Simulation summary

Ta$_{4}$N$_{5}$ [I4/m, #87], $\mathrm{Y_{i}}$ diffusion by r2SCAN -> Bader charge of Y in the lowest-energy configuration 1.70 e, m_Y, lowest-energy state 0 μB, relaxation volume in the lowest-energy state 12.5 Å3, d$_{min}$(Y-N) in the lowest-energy configuration 2.27 angstrom
cubic Y$_{2}$O$_{3}$, $\mathrm{V_{O}}$–$\mathrm{Al_{Y}}$ complex, Y site (6 × O, 2.25–2.33 Å), q = +2 by r2SCAN -> Bader effective charge of an individual Y atom at a distance of 3.4 Å from the defect center 2.17 e, Bader effective charge of an individual Y atom at a distance of 3.5 Å from the defect center 2.17 e, Bader effective charge of an individual O atom at a distance of 3.5 Å from the defect center -1.47 e, Bader effective charge of an individual Y atom at a distance of 3.7 Å from the defect center 2.20 e, q$_{Bader}$(O) averaged over 3 atoms 3.9 Å from the defect center -1.47 e, Bader effective charge of an individual Y atom at a distance of 4.0 Å from the defect center 2.21 e